DFT results

Q: What does the study of a defect (r²SCAN, against HSE06's band edges) give for F at an interstitial site (F_i) in wurtz-stannite CdCu2SiSe4?
A: The ΔE_f of the defect at midgap under optimal growth conditions for its formation is 1.40 eV and the interstitial formation energy at mid-gap (elemental reference) is -2.71 eV.